DFT results

Calculations on Ti_Ni at the Σ3 (112)[1-10] STGB in CsCl-type NiAl (substituting on the most compressed Ni site, one solute atom per 0.80 nm²) with r²SCAN (remark: not checked against measurements) yield a segregation energy from a substitutional site in bulk NiAl (negative if bound) of 0.07 eV.